Calculated properties

According to DFT (r2SCAN), AsBrO₄Th in C2/m, monoclinic has a minimum As–O interatomic distance of 1.66 Å, a minimum Th–O interatomic distance of 2.27 Å and a minimum Th–Br interatomic distance of 3.00 Å.
According to r2SCAN+rVV10, Ag₃Br₇Tc in Cm, monoclinic has a minimum Tc–Br interatomic distance of 2.48 Å and a minimum Ag–Br interatomic distance of 2.61 Å.
At the DFT (r2SCAN) level, ordered Sr₀.₅Ca₀.₅Ga in Amm2, orthorhombic shows a Ga–Ga nearest-neighbor distance of 2.57 Å, a minimum Ca–Ga interatomic distance of 3.20 Å and a minimum Sr–Ga interatomic distance of 3.33 Å.
According to DFT (r2SCAN), Ag₃BaSn₂ in C2/m, monoclinic has a minimum Ag–Sn interatomic distance of 2.73 Å and a minimum Ba–Ag interatomic distance of 3.61 Å.